We ran DFT (r2SCAN) on the (001) surface of SrIrIn2Ga2 [Pmma] (14.5 Å film) and found that its E_vac − E_F is 3.08 eV. We ran hybrid DFT (HSE06) on Si substituting for In in PtIn2 [Fm-3m] (1 in 16) and found that its electronic DOS in a window of about ±0.4 eV centered on the Fermi energy is 0.361 states/eV per atom. We ran PET-OMat-S (machine-learned potential) on the (010) surface of In3AlN3P [Cm] (7.1 Å film) and found that its specific surface energy is 0.93 J/m2. When neutral Ar_i in AlAsSe3 [C2/m] (30-atom cell) is calculated with HSE06+D3(BJ), the calculated largest spacing between adjacent energy levels near the Fermi level is 1.609 eV and the calculated energy gap between occupied and unoccupied states is 1.609 eV. When the (100) surface of CdZnS2 [Pna21] (10.2 Å film) is calculated with hybrid DFT (HSE06), the specific surface energy is 0.39 J/m2. When neutral H_i in Br4Cl2Cs2Ru [I4/mmm] (36-atom cell) is calculated with DFT (PBEsol), the electronic DOS in a window of about ±0.4 eV centered on the Fermi energy is 0.456 states/eV per atom, the degree of spin polarisation around E_F is -83.88 %, the total spin magnetic moment of the cell is 7 μB and the largest on-site spin moment is 1.228 μB. We ran HISS on a (1 0 0)-oriented surface of Mg2RhZr [I4/mmm] (10.7 Å film) (remark: doubtful: it includes the strain energy of another functional's geometry) and found that its specific surface energy is 1.35 J/m2. We ran DFT (PBEsol) on Ni_Co (site 3 of 3) in Co3Sn2Ti2 [R3m] (1 in 12) and found that its unit-cell edge length a is 4.198 Å, its cell parameter along the c axis is 20.36 Å, its mean dopant–neighbour distance over the 14 closest atoms is 2.747 Å and its relative change in volume per atom is 0.262 %. When a (0 1 0)-oriented surface of ordered Mg0.5Zn0.5Se [Pmc2_1] (14.2 Å film) is calculated with hybrid DFT (HSE06), the calculated minimum direct band gap is 3.066 eV. We ran hybrid DFT (HSE06) on Mn2S6Ta [C2/m] (remark: doubtful: it includes the strain energy of another functional's geometry) and found that its E_form is -0.74 eV per atom. When Cs2Se2SnTe2Zn [C2] is calculated with DFT (PBEsol), the polycrystalline P-wave velocity is 2.445 km s⁻¹, the v_t (polycrystal) is 1.341 km s⁻¹ and the Θ_D (elastic) is 137.2 K. We ran hybrid DFT (HSE06) on Au_Pd in La2O5Pd2 [P4_2/m] (1 in 8) and found that its calculated largest spacing between adjacent energy levels near the Fermi level is 1.772 eV, its calculated energy gap between occupied and unoccupied states is 1.772 eV, its total spin magnetic moment of the cell is 1 μB and its largest on-site spin moment is 0.470 μB. We ran DFT (PBEsol) on Ge2HfNb2Ti [I4mm] and found that its E_form is -0.62 eV per atom. We ran DFT (r2SCAN) on O_F in a sheet of copper(III) fluoride (1 in 24) (remark: doubtful) and found that its ionization potential (IP) is 10.05 eV. We ran DFT (PBEsol) on Ag_Ti in titanium monosulfide [P6_3/mmc] (1 in 18) and found that its substitutional energy is 3.65 eV. We ran hybrid DFT (HSE06) on neutral V_Al (site 2 of 2) in Al2InN3 [R3] (24-atom cell) and found that its calculated largest spacing between adjacent energy levels near the Fermi level is 0.625 eV, its calculated energy gap between occupied and unoccupied states is 0.576 eV, its total spin magnetic moment of the cell is 3 μB and its largest on-site spin moment is 0.549 μB. When a (1 0 0)-oriented surface of Fe3Ni2Pt [Cmmm] (7.2 Å film) is calculated with DFT (PBEsol), the E_vac − E_F is 4.83 eV. We ran hybrid DFT (HSE06) on Ge_Pd in L12 Pd3V (1 in 24) (remark: doubtful) and found that its electronic DOS in a window of about ±0.4 eV centered on the Fermi energy is 0.253 states/eV per atom and its total spin magnetic moment of the cell is 15.88 μB. When a (1 1 0)-oriented surface of C2N3Zr5 [I4/mmm] (4.6 Å film) is calculated with r²SCAN+rVV10, the calculated band gap E_g is 0.00 eV. We ran HSE06+D3 on AlInBr6 [C2] and found that its energy of mixing ΔE_mix (reference states: InBr3 and AlBr3, both in space group C2/m) is 5.719 meV/atom. When Cd4S4TeZn [Imm2] is calculated with DFT (PBEsol), the lowest zone-center optical phonon frequency (negative if imaginary) is 28.45 cm⁻¹. We ran DFT (PBEsol) on a (0001)-oriented surface of N3RhSr3 [P6_3/m] (13.1 Å film) and found that its E_vac − E_F is 2.92 eV. When a neutral W-on-Te antisite (site 4 of 4) in Nb2WSe2Te4 [P3m1] (36-atom cell) is calculated with hybrid DFT (HSE06), the electronic DOS in a window of about ±0.4 eV centered on the Fermi energy is 0.370 states/eV per atom. When AlMgPdPt [F-43m] is calculated with DFT (PBEsol) (remark: without LO-TO splitting), the highest optical phonon frequency at Γ is 317 cm⁻¹. We ran CHGNet 0.3.0+D3(BJ) (machine-learned potential) on a sheet of MoSeTe [P6_3mc] (2 layers) and found that its cleavage energy is 0.65 J/m2. When Ag_Au (5-fold site) in Au3Ge4La2Pd [P4mm] (1 in 12) is calculated with DFT (r2SCAN), the electronic DOS in a window of about ±0.4 eV centered on the Fermi energy is 0.371 states/eV per atom. When a (10-10)-oriented surface of gamma-manganese selenide (7.2 Å film) is calculated with hybrid DFT (HSE06) (remark: not the ground state), the specific surface energy is 0.40 J/m2. When a (0 0 1)-oriented surface of Ag6Au5Sn [Immm] (6.1 Å film) is calculated with hybrid DFT (HSE06), the calculated band gap E_g is 0.00 eV. When LaAuGa6 [P4/mmm] is calculated with PET-OMAD-S (machine-learned potential), the cell volume per atom is 19.4 Å³/atom. We ran vdW-DF-cx on Y8As3Te4S [R-3m] and found that its electronic DOS in a window of about ±0.4 eV centered on the Fermi energy is 0.385 states/eV per atom. When a (0 1 0)-oriented surface of ordered Zr0.75Ti0.25O2 [Cmmm] (10.2 Å film) is calculated with MACE-MPA-0 (machine-learned potential), the specific surface energy is 0.78 J/m2. We ran hybrid DFT (HSE06) on a (1 0 0)-oriented surface of InPt2Sc2 [P4/mbm] (11.3 Å film) (remark: doubtful: it includes the strain energy of another functional's geometry) and found that its specific surface energy is 1.51 J/m2.